Calculated properties

[DFT-PBEsol] one adsorbed Na atom on an Pd(100) substrate: minimum adatom–Pd distance in the ground-state adsorption geometry = 2.94 Å, height h at the preferred adsorption site, above the top atom of the clean surface = 2.22 Å, Bader charge at the lowest-energy site = 0.82 e, absolute Hirshfeld spin moment of the adatom at its most stable site = 0.00 Bohr magnetons
[r²SCAN+rVV10] Pd/Pd(1 ML)/Cu(100) with the overlayer pseudomorphic, single adatom (remark: the adatom is partly embedded, or the surface buckles under it; the added element's arrangement is assumed): minimum adatom–Pd distance in the ground-state adsorption geometry = 2.64 Å, height h at the preferred adsorption site, above the top atom of the clean surface = 1.78 Å, Bader charge at the lowest-energy site = 0.00 e, absolute Hirshfeld spin moment of the adatom at its most stable site = 0.00 Bohr magnetons